First-principles data

Formula  Case  Functional  Remark  E_CBM - E(1-/2-) [eV]  E(0/2-) - E_VBM [eV]  E(1-/2-) - E_VBM [eV]
interstitial O in amorphous InGaZnO4 of low density (5.53 g/cm³)  at a site where it rests at charge 0 as a peroxide ion, with O bonded to In at 2.29 Å, In at 2.29 Å, and O bonded to In at 2.12 Å, In at 2.22 Å, In at 2.31 Å  HSE06 (relaxed in HSE06)  a learned potential made the glass; not checked against measurements, and a related check on crystals missed; one site in one model; a lower form exists  1.42  1.18  1.00